First-principles data

| formula | space group | method | result |
|---|---|---|---|
| Sn$_{3}$Au$_{2}$Ag | Pnma | r2SCAN meta-GGA | plasma energy 4.71 eV; rms band velocity at the Fermi level 7.55 ×10⁵ m/s; resistivity–mean free path product (ρλ) 17.8 ×10⁻¹⁶ Ω m²; minimum plasma energy ħω_p 4.06 eV; Drude plasma energy (maximum over directions) 5.74 eV; product of resistivity and electron mean free path along the most favourable axis 12.6 ×10⁻¹⁶ Ω m² |
| Bi$_{2}$PtPd$_{8}$ | Immm | r2SCAN meta-GGA | plasma energy 3.56 eV; rms band velocity at the Fermi level 3.60 ×10⁵ m/s; resistivity–mean free path product (ρλ) 15.9 ×10⁻¹⁶ Ω m²; minimum plasma energy ħω_p 3.30 eV; Drude plasma energy (maximum over directions) 3.86 eV; product of resistivity and electron mean free path along the most favourable axis 13.5 ×10⁻¹⁶ Ω m² |
| IrHf$_{4}$Si | P4/mcc | r2SCAN meta-GGA | plasma energy 2.55 eV; rms band velocity at the Fermi level 2.04 ×10⁵ m/s; resistivity–mean free path product (ρλ) 17.5 ×10⁻¹⁶ Ω m²; minimum plasma energy ħω_p 2.28 eV; Drude plasma energy (maximum over directions) 3.02 eV; product of resistivity and electron mean free path along the most favourable axis 13.7 ×10⁻¹⁶ Ω m² |
| V2AsN | P63/mmc | r2SCAN meta-GGA | plasma energy 2.59 eV; rms band velocity at the Fermi level 1.76 ×10⁵ m/s; resistivity–mean free path product (ρλ) 15.0 ×10⁻¹⁶ Ω m²; minimum plasma energy ħω_p 2.50 eV; Drude plasma energy (maximum over directions) 2.78 eV; product of resistivity and electron mean free path along the most favourable axis 13.9 ×10⁻¹⁶ Ω m² |
| BiAuPtPd | F$\bar{4}$3m | r2SCAN meta-GGA | plasma energy 5.69 eV; rms band velocity at the Fermi level 6.56 ×10⁵ m/s; resistivity–mean free path product (ρλ) 11.1 ×10⁻¹⁶ Ω m² |
| GaNi$_{2}$Hf$_{2}$ | P4/mbm | r2SCAN meta-GGA | plasma energy 3.90 eV; rms band velocity at the Fermi level 4.15 ×10⁵ m/s; resistivity–mean free path product (ρλ) 14.6 ×10⁻¹⁶ Ω m²; minimum plasma energy ħω_p 2.50 eV; Drude plasma energy (maximum over directions) 5.74 eV; product of resistivity and electron mean free path along the most favourable axis 7.32 ×10⁻¹⁶ Ω m² |
| CrTi$_{8}$Sb$_{2}$ | Immm | r2SCAN meta-GGA | plasma energy 1.71 eV; rms band velocity at the Fermi level 1.76 ×10⁵ m/s; resistivity–mean free path product (ρλ) 32.3 ×10⁻¹⁶ Ω m²; minimum plasma energy ħω_p 1.46 eV; Drude plasma energy (maximum over directions) 2.06 eV; product of resistivity and electron mean free path along the most favourable axis 26.3 ×10⁻¹⁶ Ω m² |
| Cu$_{3}$NaF$_{6}$ | Cmmm | r²SCAN+U | plasma energy 1.15 eV; rms band velocity at the Fermi level 1.18 ×10⁵ m/s; resistivity–mean free path product (ρλ) 46.7 ×10⁻¹⁶ Ω m²; minimum plasma energy ħω_p 0.90 eV; Drude plasma energy (maximum over directions) 1.35 eV; product of resistivity and electron mean free path along the most favourable axis 31.8 ×10⁻¹⁶ Ω m² |
| YbAu2Si2 | I4/mmm | r2SCAN meta-GGA | plasma energy 4.77 eV; rms band velocity at the Fermi level 6.38 ×10⁵ m/s; resistivity–mean free path product (ρλ) 14.4 ×10⁻¹⁶ Ω m²; minimum plasma energy ħω_p 4.66 eV; Drude plasma energy (maximum over directions) 4.99 eV; product of resistivity and electron mean free path along the most favourable axis 12.5 ×10⁻¹⁶ Ω m² |
| In$_{8}$Pd$_{3}$Sr$_{3}$ | Immm | r2SCAN meta-GGA | plasma energy 3.39 eV; rms band velocity at the Fermi level 5.96 ×10⁵ m/s; resistivity–mean free path product (ρλ) 26.9 ×10⁻¹⁶ Ω m²; minimum plasma energy ħω_p 3.02 eV; Drude plasma energy (maximum over directions) 3.83 eV; product of resistivity and electron mean free path along the most favourable axis 19.8 ×10⁻¹⁶ Ω m² |
| MgLa$_{3}$ | C2/m | r2SCAN meta-GGA | plasma energy 3.55 eV; rms band velocity at the Fermi level 4.14 ×10⁵ m/s; resistivity–mean free path product (ρλ) 17.0 ×10⁻¹⁶ Ω m²; minimum plasma energy ħω_p 2.88 eV; Drude plasma energy (maximum over directions) 3.93 eV; product of resistivity and electron mean free path along the most favourable axis 13.2 ×10⁻¹⁶ Ω m² |
| La2Ir3PdAs4 | P-4m2 | r2SCAN meta-GGA | plasma energy 3.42 eV; rms band velocity at the Fermi level 4.30 ×10⁵ m/s; resistivity–mean free path product (ρλ) 19.2 ×10⁻¹⁶ Ω m²; minimum plasma energy ħω_p 2.33 eV; Drude plasma energy (maximum over directions) 3.85 eV; product of resistivity and electron mean free path along the most favourable axis 15.3 ×10⁻¹⁶ Ω m² |
| GaZnY | P$\bar{6}$m2 | r2SCAN meta-GGA | plasma energy 5.27 eV; rms band velocity at the Fermi level 6.19 ×10⁵ m/s; resistivity–mean free path product (ρλ) 11.8 ×10⁻¹⁶ Ω m²; minimum plasma energy ħω_p 4.86 eV; Drude plasma energy (maximum over directions) 6.01 eV; product of resistivity and electron mean free path along the most favourable axis 8.11 ×10⁻¹⁶ Ω m² |
| W$_{4}$V$_{9}$ | R$\bar{3}$m | r2SCAN meta-GGA | plasma energy 2.61 eV; rms band velocity at the Fermi level 2.47 ×10⁵ m/s; resistivity–mean free path product (ρλ) 20.4 ×10⁻¹⁶ Ω m²; minimum plasma energy ħω_p 2.59 eV; Drude plasma energy (maximum over directions) 2.65 eV; product of resistivity and electron mean free path along the most favourable axis 20.1 ×10⁻¹⁶ Ω m² |
| CoY$_{2}$La$_{2}$ | C2/m | r2SCAN meta-GGA | plasma energy 2.33 eV; rms band velocity at the Fermi level 2.38 ×10⁵ m/s; resistivity–mean free path product (ρλ) 22.9 ×10⁻¹⁶ Ω m²; minimum plasma energy ħω_p 1.70 eV; Drude plasma energy (maximum over directions) 2.96 eV; product of resistivity and electron mean free path along the most favourable axis 14.9 ×10⁻¹⁶ Ω m² |
| SnPd$_{12}$Mn$_{3}$ | P4/mmm | r2SCAN meta-GGA | plasma energy 4.24 eV; rms band velocity at the Fermi level 3.60 ×10⁵ m/s; resistivity–mean free path product (ρλ) 12.2 ×10⁻¹⁶ Ω m²; minimum plasma energy ħω_p 3.85 eV; Drude plasma energy (maximum over directions) 4.42 eV; product of resistivity and electron mean free path along the most favourable axis 11.1 ×10⁻¹⁶ Ω m² |